First-principles data

| Formula | Case | Method | Remark | Result |
|---|---|---|---|---|
| clean Mo(110) surface | reaction MoO2Cl2 → MoOCl2* + O* at a full inhibitor layer of acetic acid (bound by AcOH → C2H3O* + O* + ½ H2; 3.9 per nm²), simulation cell cross-section 1.54 nm² | r2SCAN+rVV10 | not checked against measurements; its electronic state is in doubt | transition-state energy relative to the separated reactants -2.05 eV; activation barrier from the adsorbed state 0.09 eV; ΔETS, inhibited minus uninhibited surface, each at its best site 3.11 eV |
| low quartz (silica) | (Ge_{Si}–Al_{Si}) defect complex, charge 0, spin 1/2, about C1 symmetry, nucleus: Si with 4 O at 1.60 to 1.62 Å, 3.89 Å from the atom with the most spin | HSE06 | HSE06, which gave the structure, may spread the hole too far; the isotropic part lacks core polarization | ²⁹Si principal hyperfine coupling constant (smallest in magnitude) 5.96 MHz; intermediate-magnitude principal value of the ²⁹Si hyperfine tensor 7.86 MHz; largest-magnitude principal component of A(²⁹Si) 8.12 MHz |